First-principles data

With PBEsol, we obtain for a Zn substitutional on Sc (Zn_Sc) in wolframite-type ScTaO4 (1/4 substitution) a substitution energy of 7.77 eV. Calculations on a neutral native S interstitial (S_i) in orthorhombic Cd2Zn3S3Se2 [Imm2] (30-atom cell, chemical potentials of the pure elements) with HSE06 (remark: doubtful: it includes the strain energy of another functional's geometry) yield a formation energy of 1.94 eV. With HSE06, we obtain for a neutral native Lu interstitial (Lu_i) in cubic Ra2LuSbO6 [Fm-3m] (30-atom simulation cell) (remark: doubtful) a net spin moment of the cell of 1 μB. Calculations on a neutral B-on-As antisite defect (B_As) in monoclinic B3NPAs [Cm] (24-atom cell, chemical potentials of the pure elements) with WC (remark: doubtful: it includes the strain energy of another functional's geometry) yield a formation energy of 0.13 eV.